We ran rev-vdW-DF2 on r2SCAN+rVV10 geometries on In/1H-WSe2 free-standing monolayer with one Se2 double vacancy, both Se atoms of a column removed (one In atom) (remark: the same calculation in r2SCAN+rVV10 missed its lab check; the saddle is unconfirmed) and found that its saddle-point energy for passing through, measured from the free-atom limit is 1.19 eV and its energy relative to an adatom on the pristine sheet at the transition state for passing through is 1.90 eV.
We ran DD-PBE0 on HSE06 geometries on the B–N complex (B_Ga–N_i) in wurtzite gallium nitride (charge +2, spin 1/2, about Cs symmetry, nucleus: N with 1 B at 1.47 Å and 3 Ga at 1.98 to 2.12 Å, 2.41 Å from the atom with the most spin) and found that its isotropic hyperfine parameter A_iso of ¹⁴N is 6.34 MHz, its ¹⁴N dipolar HFCC A_dip (A∥ = A_iso + 2A_dip) is 1.42 MHz, its ¹⁴N NQCC is -1.20 MHz and its N↑ − N↓ in the atom's Voronoi cell is 0.025 electrons.
We ran r2SCAN with HSE06 band edges + a polaron self-interaction correction on a Zn interstitial defect (Zn_i) in HZO (HfZrO4) in Cmmm (remark: a lower state may be missing; the host's gap may be too narrow) and found that its (2+/1+) charge transition level above the VBM is 4.65 eV and its (2+/1+) charge transition level below the CBM is 0.65 eV.
When H-decorated O vacancy near the interface of amorphous SiO2 on amorphous InGaZnO4 (interface model 2) (distance from interface 1 into the amorphous SiO2: 0.4 Å) is calculated with HSE (remark: one site in one model; includes a wider rearrangement of the stack; the passivant doesn't stay bonded at the defect; an unsure charge correction; its depth differs with its charge; not checked against measurements), the reaction energy of passivation with H2 as the atomic reservoir, EF at midgap of amorphous InGaZnO4 (negative if exothermic) is -2.58 eV.
When the Sb–C complex (Sb_Si–C_i) in diamond cubic silicon in Fd-3m (charge +2, spin 1/2, about Cs symmetry, nucleus: Si with 1 C at 1.85 Å and 3 Si at 2.34 to 2.43 Å, 1.85 Å from the atom with the most spin) is calculated with DD-PBE0 on HSE06 geometries, the N↑ − N↓ in the atom's Voronoi cell is 0.022 electrons.
When gaseous PCl2(SH)⁺ (doublet, cation of: dichloro(sulfanyl)phosphine) is calculated with ωB97X-D3(BJ), the P partial atomic charge (Hirshfeld) is 0.39 e, the net charge on each Cl atom from Hirshfeld population analysis is 0.15 e, the q_Hirshfeld(SH) is 0.31 e, the Hirshfeld spin on P is 0.50, the spin population (Hirshfeld) of each chlorine atom is 0.15 and the Hirshfeld spin population on the sulfanyl ligand is 0.24.
We ran RPBE//rev-vdW-DF2 on Br atom transfer from adsorbed SiBr2I to the Si-terminated C54-TiSi2(111) surface, leaving SiBrI* (remark: not checked against measurements) and found that its reaction energy for separately adsorbed reactants and products is -0.07 eV.
We ran optB88-vdW//rev-vdW-DF2 on SiHI_ads → SiH_ads + I_ads on silicon-terminated NbSi2(10-12) (remark: not checked against measurements) and found that its reaction energy for separately adsorbed reactants and products is -0.70 eV.